HSE run on magnesium monoxide, Li replacing Mg paired with a H interstitial (Li(Mg)–H(i)), charge -1, spin 1/2, about C3v symmetry, nucleus: O with 1 H at 1.90 Å and 5 Mg at 1.98 to 2.14 Å, 1.9 Å from the atom with the most spin, mean of 3 alike (remark: this charge is never the stable one) finished: ¹⁷O A_iso = -109 MHz, ¹⁷O dipolar hyperfine coupling T (A∥ = a_iso + 2T) = -21.5 MHz, C_Q(¹⁷O) = 0.63 MHz, η_EFG = 0.73, net spin within the atom's Voronoi cell = 0.128 electrons, s-projected spin magnetization within the atom's PAW sphere = 0.013 electrons
PBEsol on HSE06 geometries run on baddeleyite-type hafnium(IV) oxide, In replacing Hf paired with Ta replacing Hf (In(Hf)–Ta(Hf)), charge +1, spin 1/2, about C1 symmetry, nucleus: O with 3 Hf at 2.04 to 2.19 Å, 2.7 Å from the atom with the most spin finished: ¹⁷O A_iso = -6.92 MHz, ¹⁷O dipolar hyperfine coupling T (A∥ = a_iso + 2T) = -13.8 MHz, net spin within the atom's Voronoi cell = 0.088 electrons
DD-PBE0 on HSE06 geometries run on α-quartz silicon(IV) oxide [P3221], Hf replacing Si paired with Hf replacing Si (Hf(Si)–Hf(Si)), charge +1, spin 1/2, about C1 symmetry, nucleus: O with 1 Si at 1.61 Å and 1 Hf at 1.90 Å, 2.51 Å from the atom with the most spin finished: ¹⁷O A_iso = -8.88 MHz, ¹⁷O dipolar hyperfine coupling T (A∥ = a_iso + 2T) = -7.06 MHz, C_Q(¹⁷O) = -2.88 MHz, net spin within the atom's Voronoi cell = 0.035 electrons
PBEsol on HSE06 geometries run on ordered Hf0.5Zr0.5O2 [Pc], Al replacing Hf paired with a H interstitial (Al(Hf)–H(i)), polar orthorhombic phase, Hf and Zr in alternate (001) planes, charge +1, spin 1/2, about C1 symmetry, nucleus: O with 1 H at 0.98 Å, 1 Al at 1.94 Å, 1 Zr at 2.43 Å and 1 Hf at 2.59 Å, 2.48 Å from the atom with the most spin (remark: a lower, rearranged state exists) finished: ¹⁷O A_iso = -15.7 MHz, ¹⁷O dipolar hyperfine coupling T (A∥ = a_iso + 2T) = -15.5 MHz, C_Q(¹⁷O) = -4.08 MHz, net spin within the atom's Voronoi cell = 0.088 electrons
r2SCAN on HSE06 geometries run on α-aluminum(III) oxide [R-3c], Au replacing Al (Au(Al)), charge +1, spin 1/2, about C1 symmetry, nucleus: O with 3 Al at 1.84 to 2.00 Å and 1 Au at 2.16 Å, 2.16 Å from the atom with the most spin (remark: in a test radical the isotropic part was over 25% off the all-electron value) finished: ¹⁷O A_iso = -83.4 MHz, ¹⁷O dipolar hyperfine coupling T (A∥ = a_iso + 2T) = -39.0 MHz
PBEsol on HSE06 geometries run on m-zirconium(IV) oxide, Ga replacing Zr (Ga(Zr)), charge +1, spin 1, about C1 symmetry, nucleus: O with 3 Zr at 2.08 to 2.18 Å and 1 O at 2.32 Å, 5.13 Å from the atom with the most spin (remark: a lower, rearranged state exists) finished: ¹⁷O A_iso = -13.3 MHz, ¹⁷O dipolar hyperfine coupling T (A∥ = a_iso + 2T) = -20.5 MHz, C_Q(¹⁷O) = -3.79 MHz, net spin within the atom's Voronoi cell = 0.267 electrons
PBEsol on HSE06 geometries run on hafnium(IV) silicate [I41/amd], Mn replacing Hf (Mn(Hf)), charge -2, spin 5/2, about D2d symmetry, nucleus: O with 1 Si at 1.60 Å, 1 Hf at 2.03 Å and 1 Mn at 2.42 Å, 2.42 Å from the atom with the most spin, mean of 4 alike finished: ¹⁷O A_iso = -5.29 MHz, ¹⁷O dipolar hyperfine coupling T (A∥ = a_iso + 2T) = -1.25 MHz, C_Q(¹⁷O) = -3.12 MHz, net spin within the atom's Voronoi cell = 0.036 electrons
PBEsol on HSE06 geometries run on hexagonal lanthanum sesquioxide, Al replacing La paired with an O interstitial (Al(La)–O(i)), charge +1, spin 1/2, about C1 symmetry, nucleus: O with 1 O at 1.34 Å and 5 La at 2.69 to 3.00 Å, 1.34 Å from the atom with the most spin finished: ¹⁷O A_iso = -11.5 MHz, ¹⁷O dipolar hyperfine coupling T (A∥ = a_iso + 2T) = -45.8 MHz, C_Q(¹⁷O) = -14.3 MHz, net spin within the atom's Voronoi cell = 0.271 electrons
PBEsol on HSE06 geometries run on cassiterite (tin(IV) oxide), N replacing O paired with Sb replacing Sn (N(O)–Sb(Sn)), charge +1, spin 1/2, about Cs symmetry, nucleus: O with 1 Sb at 2.01 Å and 2 Sn at 2.09 to 2.13 Å, 2.62 Å from the atom with the most spin finished: ¹⁷O A_iso = 4.79 MHz, ¹⁷O dipolar hyperfine coupling T (A∥ = a_iso + 2T) = -2.47 MHz, C_Q(¹⁷O) = 6.45 MHz, net spin within the atom's Voronoi cell = 0.007 electrons
r2SCAN on HSE06 geometries run on zinc monoxide, Al replacing Zn paired with Cu replacing Zn (Al(Zn)–Cu(Zn)), charge +1, spin 1/2, about Cs symmetry, nucleus: O with 1 Cu at 1.92 Å and 3 Zn at 1.99 Å, 1.92 Å from the atom with the most spin (remark: in a test radical the isotropic part was over 25% off the all-electron value) finished: ¹⁷O A_iso = -40.5 MHz, ¹⁷O dipolar hyperfine coupling T (A∥ = a_iso + 2T) = -19.6 MHz
PBEsol on HSE06 geometries run on monoclinic gallium sesquioxide, In replacing Ga paired with an O interstitial (In(Ga)–O(i)), charge -1, spin 1/2, on the Ga site with 6 O at a mean 2.00 Å, about C1 symmetry, nucleus: O with 3 Ga at 1.80 to 1.97 Å, 4.54 Å from the atom with the most spin (remark: this charge is never the stable one) finished: ¹⁷O A_iso = -10.6 MHz, ¹⁷O dipolar hyperfine coupling T (A∥ = a_iso + 2T) = -4.64 MHz, C_Q(¹⁷O) = 6.14 MHz, net spin within the atom's Voronoi cell = 0.027 electrons